Task: estimate the r2SCAN result for YCuOS (space group P21).
Answer: electron mass (along b) 0.54 m_e, electron mass (along a) 0.58 m_e and electron mass (normal to the ab plane) 4.3 m_e

Q: What does r²SCAN + SOC give for Li2IBr (space group P3m1)?
A: The valence spin splitting is 0.00 meV and the conduction spin splitting is 0.00 meV.

Task: estimate the r²SCAN+rVV10 result for AgBi5Se8 (space group F-43m).
Answer: mean Bader basin volume (Ag) 25.9 Å³, mean Bader basin volume (Bi) 25.3 Å³ and mean Bader basin volume (Se) 35.3 Å³

Q: What does r2SCAN give for Cs3NaBe2H8 (space group #164)?
A: The quadrupole coupling size (Be) is 0.190 MHz and the highest NQR line (Be) is 0.095 MHz.